Calculated properties

corundum (alumina), O(i)-Y(Al) complex, charge +1, spin 1/2, about C1 symmetry, nucleus: Al with 6 O at 1.79 to 2.09 Å, 2.71 Å from the atom with the most spin by HSE06 (remark: the isotropic part lacks core polarization) → ²⁷Al Fermi contact coupling A_iso 0.78 MHz, ²⁷Al dipolar hyperfine coupling b (A∥ = a_iso + 2b) 1.36 MHz
w-aluminum nitride, N(i)-Si(Al) complex, charge +1, spin 1/2, about Cs symmetry, nucleus: Al with 4 N at 1.87 to 1.88 Å, 3.7 Å from the atom with the most spin, mean of 2 alike by DD-PBE0 on HSE06 geometries (remark: the isotropic part lacks core polarization) → ²⁷Al Fermi contact coupling A_iso 3.97 MHz, ²⁷Al dipolar hyperfine coupling b (A∥ = a_iso + 2b) 0.57 MHz